Calculated properties

| Crystal | Space group | Case | Functional | Work function [eV] |
|---|---|---|---|---|
| (041) orthorhombic La2Pt4Ga3 surface | No. 64 | - | r2SCAN | 3.5 |
| (114) tetragonal Mn3Co4Ga surface | No. 139 | - | r2SCAN | 4.5 |
| (111) orthorhombic Mg5Ga6 surface | No. 65 | - | r2SCAN | 3.9 |
| (151) orthorhombic ScSi2 surface | No. 65 | - | r2SCAN | 4.2 |
| ZrNbN | P4/nmm | (001) surface | PBEsol | 3.1 |
| (11-22) hexagonal Zr5ZnSn3 surface | No. 193 | - | r2SCAN | 3.9 |
| (100) cubic Fe2Pd surface | No. 227 | - | r2SCAN | 4.1 |
| Ni2B | Pnma | (210) surface, no spin | r2SCAN | 5.2 |
| (112) orthorhombic MnCoP surface | No. 62 | - | r2SCAN | 4.4 |
| (110) cubic MoZn7 surface | No. 225 | - | r2SCAN | 4.3 |
| (110) orthorhombic Mg3TcN4 surface | No. 31 | - | r2SCAN | 2.3 |
| (015) orthorhombic Ca3Cu4Si4 surface | No. 71 | - | r2SCAN | 3.3 |
| Pt4Si | P4/nmm | (111) surface | r2SCAN | 5.2 |
| (213) tetragonal CaCu2Si2 surface | No. 139 | - | PBEsol | 3.9 |
| (010) orthorhombic Pd2Se3 surface | No. 60 | - | r2SCAN+rVV10 | 5.3 |
| (151) orthorhombic La2Pd4Cu3 surface | No. 64 | - | r2SCAN | 3.5 |
| (112) tetragonal PdCu5Al2 surface | No. 115 | - | r2SCAN | 4.9 |
| (10-10) hexagonal Sc3Ni2In3 surface | No. 189 | spin polarization neglected | r2SCAN | 4.0 |
| (110) cubic ScCo3C surface | No. 221 | - | r2SCAN | 4.1 |
| (11-20) rhombohedral Bi6ZrO12 surface | No. 148 | - | r2SCAN+rVV10 | 4.8 |
| (11-2) monoclinic Ce5Ti2O12 surface | No. 12 | - | r2SCAN | 3.0 |
| Mg2InSn3 | Cmmm | (131) surface | r2SCAN | 3.9 |
| (10-12) hexagonal Zr5Sn3N surface | No. 193 | - | r2SCAN | 4.0 |
| SrAuIn3 | I4mm | (110) surface | r2SCAN | 3.6 |
| MnFeGa2 | I4/mmm | (213) surface | r2SCAN+rVV10 | 4.4 |
| (100) monoclinic La2RhAu surface | No. 11 | - | r2SCAN | 2.6 |
| Bi3OTe3 | P63/m | (11-22) surface | r2SCAN+rVV10 | 4.0 |
| Ni4GeSi3 | P21/m | (011) surface, no spin | r2SCAN | 4.7 |
| (20-1) monoclinic Zr4Al2S surface | No. 12 | - | r2SCAN | 4.1 |
| (001) tetragonal ZrTa2N surface | No. 129 | - | r2SCAN | 2.9 |
| MnPtSb | F-43m | (110) surface | r2SCAN | 4.6 |
| (110) cubic FeBe3 surface | No. 221 | - | r2SCAN | 4.6 |